Simulation summary

We ran DFT-r2SCAN on Sr substituting for Ti (site 2 of 2) in D024 TiPd3 [P63/mmc] (1 in 12) and found that its lattice parameter along the a axis is 5.550 Å, its lattice parameter c is 9.011 Å, its average distance from the impurity site to the 12 nearest atoms is 2.891 Å and its change in cell volume per atom is 1.830 %.
When a Zn<sub>Pd</sub> center (site 2 of 3) in IrPd<sub>5</sub> [P-6m2, hexagonal] (on 1 of 45 sublattice sites) is calculated with DFT-r2SCAN, the lattice parameter along the a axis is 2.742 Å, the lattice parameter c is 13.63 Å, the average distance from the impurity site to the 12 nearest atoms is 2.740 Å and the change in cell volume per atom is -0.228 %.
We ran DFT-PBEsol on Cl substituting for F (site 5 of 5) in AgSeF5 [Cc] (5% Cl) and found that its lattice parameter along the a axis is 9.048 Å, its b lattice parameter is 7.112 Å, its lattice parameter c is 8.425 Å and its change in cell volume per atom is 11.20 %.
When Mn substituting for Ti in TiTaCo3Cu [R3m] (1 in 4) is calculated with DFT-PBEsol, the lattice parameter along the a axis is 4.721 Å, the lattice parameter c is 11.30 Å, the average distance from the impurity site to the 16 nearest atoms is 2.756 Å and the change in cell volume per atom is -0.799 %.
We ran DFT-PBEsol on an As<sub>Ge</sub> center (5-fold site) in Ge<sub>2</sub>Rh<sub>2</sub>U [Cmme, orthorhombic] (on 1 of 12 sublattice sites) (remark: not the ground state) and found that its lattice parameter along the a axis is 5.815 Å, its b lattice parameter is 5.822 Å, its lattice parameter c is 10.05 Å, its average distance from the impurity site to the 5 nearest atoms is 2.444 Å and its change in cell volume per atom is -0.243 %.
We ran DFT-r2SCAN on Ge substituting for Zn in chalcopyrite ZnSiAs2 [I-42d] (10% Ge) and found that its lattice parameter along the a axis is 5.648 Å, its lattice parameter c is 10.92 Å, its average distance from the impurity site to the 4 nearest atoms is 2.626 Å and its change in cell volume per atom is 1.464 %.
We ran DFT-HSE06 on Mn substituting for Ge (site 2 of 3) in CaGeO3 wollastonite [P-1] (1 in 6) and found that its lattice parameter along the a axis is 7.302 Å, its b lattice parameter is 7.615 Å, its lattice parameter c is 8.129 Å, its average distance from the impurity site to the 4 nearest atoms is 1.759 Å and its change in cell volume per atom is 0.159 %.
We ran DFT-PBEsol on an Ir<sub>Co</sub> center (site 2 of 4) in Co<sub>8</sub>MoNb<sub>2</sub>Ta [P3m1, trigonal] (on 1 of 24 sublattice sites) and found that its lattice parameter along the a axis is 4.691 Å, its lattice parameter c is 7.692 Å, its average distance from the impurity site to the 6 nearest atoms is 2.430 Å and its change in cell volume per atom is 1.172 %.